| Compound | System | Method | Remark | Result |
|---|---|---|---|---|
| gaseous SiH2=NH | name: silanimine | G0W0@ωB97X-D3(BJ)//ωB97X-D3(BJ) | not checked against measurements | binding energy of occupied level 6 counted down from the HOMO, degenerate levels counted once 25.0 eV |
| Si(100)-(2×1), with one F on each dimer atom | Zr atom (bonded to 3 N and 5 C, and to F of the surface) of intact adsorbed ZrCp(NMe2)3, coverage 0.85 per nm² | r2SCAN on r2SCAN+rVV10 geometries | at best metastable, as a reacted form is lower | net Bader charge of the zirconium atom in the ground state 2.31 e; Zr Bader charge (core-hole state, incl. hole charge) 2.18 e; Bader electron gain ΔN of the adsorbate in response to core ionization (overestimates the transferred charge) 0.17 |
| amorphous ternary oxide containing gallium and zinc in a mole ratio of 1 to 2 | H that isn't a hydroxyl's at an O vacancy holding one H (charge 0; with one electron trapped on metals) | DFT-r2SCAN | not checked against measurements; a learned potential made the glass; such forms are almost never the stable ones; some sites may ionize in a larger cell; some sites aren't minima in HSE06 | ¹H isotropic hfc, mean over 7 sites where it bonds to 2 Zn 104 MHz |
| OH-functionalized amorphous HfO2 (6.7 groups/nm²) | reaction O-H* + AlMe2Cl → O-AlMeCl* + CH4 (first ligand exchange), 1.19 nm² cell | rev-vdW-DF2//r2SCAN+rVV10 | r2SCAN+rVV10 missed its lab check on barriers; one patch of a glass that a learned potential made; other bonds change too | ΔE‡ relative to the adsorbed reactants 0.68 eV; relative energy of the TS (separated reactants = 0) -1.33 eV; transition-state energy relative to the adsorbed products 1.93 eV |